First-principles data

[r²SCAN] rhombohedral CaBi2InO6 (R3, rhombohedral): average electron effective mass = 1.90 mₑ
[r²SCAN] tetragonal silver bismuth tungstate (I-4, tetragonal): energy separation ΔE to the next valence band = 0.04 eV